DFT results

formula	space group	functional	result
Li4Ca(BO3)2	Pnnm	r²SCAN	frequency ω of the strongest infrared-active mode 1232 cm-1; intensity of the strongest IR band 1742 km/mol; ΣI_IR 8048 km/mol; highest polar LO phonon frequency 1394 cm-1
pyrochlore Ru2Cd2O7	-	r²SCAN	rms atomic displacement of cadmium per Cartesian direction at 0 K 0.040 angstrom; rms atomic displacement of ruthenium per Cartesian direction at 0 K 0.030 angstrom; rms atomic displacement of oxygen per Cartesian direction at 0 K 0.058 angstrom